Simulation summary

compound, system, theory, remark, log10 of the rate constant from the adsorbed state in s⁻¹ at 250 °C
amorphous HfO2 with 6.7 OH per nm², "reaction O-[C3H9Si]* + ZnEt2 → O-ZnEt* + [C3H9Si]Et (ZnEt2 = diethylzinc) at a full inhibitor layer of (dimethylamino)trimethylsilane (bound by SiMe3(NMe2) + H* → SiC3H9* + C2H7N; 2.5 per nm²), 1.19 nm² cell, gas at 10 Pa", transition-state theory on rev-vdW-DF2//r2SCAN+rVV10, not checked against measurements; one patch of a glass that a learned potential made; with estimated vibrations, -10.7
"dried amorphous SiO2, with strained, exposed Si and 1.4 free OH per nm²", "reaction O-H* + Hf(MeCp)2Me(OMe) → O-Hf(MeCp)2(OMe)* + CH4 (Hf(MeCp)2Me(OMe) = methoxo(methyl)bis(methylcyclopentadienyl)hafnium), 1.45 nm² cell, gas at 10 Pa", transition-state theory on ωB97M-V//r2SCAN+rVV10, r2SCAN+rVV10 missed its lab check on sticking probabilities; one patch of a glass that a learned potential made; the slab has a lower form; with estimated vibrations, -5.8